## γ-InSe (R3m) with Br on 6.25% of the Se sites (1.1×10²¹ cm⁻³), bulk layered crystal, periodic array of neutral dopants, site beside 3 In (in its layer's upper half, along z), at the undoped r2SCAN+rVV10 lattice, site symmetry 3m, no spin-orbit coupling
HSE06 on r2SCAN+rVV10 geometries results
remark: not checked against measurements
calculated Eg (undoped host): 1.119 eV

## the reaction Si3H8* → SiH3SiH2* + SiH3* on Si-terminated MnP-type RhSi(011) (axes b < a < c) precovered with 12.6 Si per nm², 1.58 nm² cell
RPBE//rev-vdW-DF2 results
remark: the search may have missed a lower arrangement of the layer; it binds differently on the clean surface; the clean surface's value is doubtful
change in apparent activation energy relative to the clean surface, both measured from the gas phase: 0.35 eV

## Ce-doped MgZnO2 (Pmc2₁), 12.5% Ce_Mg, 2.6×10²¹ cm⁻³, atomically ordered alloy, neutral dopants on a regular lattice, r2SCAN cell of the dopant-free crystal, SOC off
r²SCAN results
remark: the same calculation in HSE06 missed its lab check; the Fermi level is uncertain
Fermi level position with respect to the valence band edge (EF − Ev): 4.142 eV
shift of the absorption edge to higher energy: 1.509 eV

## ordered Hf0.5Zr0.5O2 (Pc), pair made of a W-on-Hf substitution and an O vacancy defect (W_Hf–Vac_O), polar orthorhombic phase, Hf and Zr in alternate (001) planes, charge 0, spin 1, on the O site with 2 Hf and 2 Zr at a mean 2.19 Å, about C1 symmetry, nucleus: Hf with 6 O at 2.01 to 2.22 Å, 3.52 Å from the atom with the most spin
PBEsol on HSE06 geometries results
net spin within the atom's Voronoi cell: -0.002 electrons

## WF6 adsorbate on a bare β-Si3N4(10-10) slab, molecularly adsorbed at 0.76 per nm²
r2SCAN+rVV10 results
remark: not checked against measurements; the gap nearly closes, so it's sensitive to the cell and method; at best metastable, as a reacted form is lower in r2SCAN+rVV10; a bond of the surface opens
ΔE_ads (negative means binding): -3.10 eV

## zinc-blende InP (F-43m), Nb on In's site, net spin 0 μB at charge +2 and 1 μB at charge +1
HSE06 results
remark: such values missed their lab check
Franck–Condon shift dFC in charge state +2, from the geometry of charge state +1: 0.17 eV
Huang–Rhys S of the final charge state +2 after a vertical transition at the geometry of charge state +1: 6.8
ħΩ (charge +2, +2/+1 configuration coordinate): 23 meV
Franck–Condon shift dFC in charge state +1, from the geometry of charge state +2: 0.17 eV
Huang–Rhys S of the final charge state +1 after a vertical transition at the geometry of charge state +2: 6.7
ħΩ (charge +1, +2/+1 configuration coordinate): 23 meV

## RhCl(PF3)2* dissociation into RhCl(PF3)* and PF3* on B-precovered Rh(211) (11.2 B/nm²), A = 1.78 nm²
harmonic transition-state theory on rev-vdW-DF2 results
remark: this method missed its lab check on clean surfaces' barriers; the surface itself rearranges; may be too fast, as any rise to the separated fragments isn't counted
log10 of the reaction probability per incident gas molecule at 300 °C: 0.0

## aqueous oxidation of the Si-Si bond of SiH(OH)-SiH2 in the ring SiH(OH)(SiH2)5 (a cluster model of amorphous silicon) by peracetic acid, multistep oxidation in 1 M etchant with 3 extra explicit solvent waters
r2SCAN-D4/SMD//B3LYP-D4 results
remark: this method missed its lab check
G(reactant complex) − G(separated reactants) at 25 °C: 16.2 kJ mol⁻¹
Gibbs energy of the addition intermediate at 25 °C measured from the isolated reactants: 55.2 kJ mol⁻¹
relative free energy ΔG of transition state 2 (Si–O formation with rupture of Si–Si and O–O) at 25 °C with the separated reactants taken as zero: 45.0 kJ mol⁻¹
Gibbs free energy of the product complex relative to the separated reactants at 25 °C: -488.3 kJ mol⁻¹

## amorphous InGaZnO4 generated with a cooling rate of 3 K/ps, O atom (bonded to 2 In, 1 Ga and 1 Zn; 3.84 Å from the defect) at an O vacancy holding one H (charge -1; as H on metal; the missing O was bonded to 1 In, 1 Ga and 2 Zn; nearest metals Zn at 1.3 Å, Ga at 1.9 Å, Zn at 1.9 Å, In at 2.6 Å and Ga at 3.2 Å)
LAK on r2SCAN geometries results
remark: such values missed their lab check; a learned potential made the glass; it may ionize in a larger cell; metals trap two of the electrons, and in HSE06 such forms are almost never as stable as charge +1
oxygen-17 quadrupolar coupling C_Q: -2.13 MHz

## alpha-quartz GeO2 (P3121), pair made of a N-on-O substitution and a N-on-O substitution (N_O–N_O), charge +1, spin 1/2, about C1 symmetry, nucleus: N with 1 N at 1.35 Å and 2 Ge at 1.92 to 1.96 Å, part of the defect, 1.35 Å from the atom with the most spin
HSE06 results
Np↑ − Np↓ in the atom's PAW sphere: 0.295 electrons

## SiH3Cl adsorbed on Si-terminated PtSi(011) (axes b < a < c) precovered with 15.8 Si per nm², 1.58 nm² cell
rev-vdW-DF2 results
remark: this method missed its lab check on clean surfaces; the search may have missed a lower arrangement of the layer
binding energy to the surface (negative if bound): -0.37 eV
change in adsorption energy relative to the clean surface (positive = weaker binding): -0.06 eV

## initially clean Ru(0001) with 1.3 Cl atoms added per nm², recoil ejection of RuCl from the surface, kick along the outward normal to the group fragment of 1 Ru and 1 Cl as a whole with ligands that it shared with its neighbours, which has 9 Ru-Ru and 2 Cl-Ru bonds to the surface and whose Ru lies 1.95 Å below the highest atom, 0.76 nm² cell at 0 K, one trajectory after a recoil of 8.844 eV
r2SCAN molecular dynamics results
greatest force pulling the fragment of 1 Ru and 1 Cl back: 3.26 eV/Å
rise of the fragment of 1 Ru and 1 Cl at the greatest force: 0.54 Å
angle of its flight from the normal (as the fragment of 1 Ru and 1 Cl comes clear): 73 degrees
kinetic energy of its lateral motion (as the fragment of 1 Ru and 1 Cl comes clear): 0.01 eV
kinetic energy of its rotation and vibration (as the fragment of 1 Ru and 1 Cl comes clear): 0.16 eV
kinetic energy of the slab (as the fragment of 1 Ru and 1 Cl comes clear): 0.18 eV